Simulation summary

Formula  Case  Method  Remark  E_removal (easiest site found, any ligands from the surface) [eV]
initially clean Si(111)-(2×2) adatom–rest-atom surface after adsorption of 7.8 Br atoms per nm²  removal of one surface atom as SiBr4(g), 1.53 nm² supercell  r²SCAN+rVV10  not checked against measurements; a rebuilt layer, which a real surface needn't reach; an upper bound  4.58
4H-SiC(0001̄):H (1 ML H on the top C layer) after substitution of 9.2 H nm⁻² by I  removal of one surface atom as SiI4(g), 0.98 nm² supercell  RPBE//r²SCAN+rVV10  not checked against measurements; an upper bound; on the hexagonally stacked one of this polytype's two terraces; this coverage is unstable against its neighbours, or a lower structure was missed  -6.59
Ge(100)(2×1)-H (one H atop each dimer atom) with 3.1 Cl per nm² substituted for H  removal of one surface atom as GeCl(g), 1.28 nm² supercell  RPBE//r²SCAN+rVV10  not checked against measurements; an upper bound  3.67
initially bare cubic TaN(100), after replacing 5.2 N per nm² by 3 F each  removal of one surface atom as TaF5(g), 0.77 nm² cell  r²SCAN+rVV10  not checked against measurements; a rebuilt layer, which a real surface needn't reach; an upper bound; its electronic state is in doubt; r2SCAN+rVV10's magnetism here may be an artefact; the slab may be too thin; the starting surface has a lower form  8.10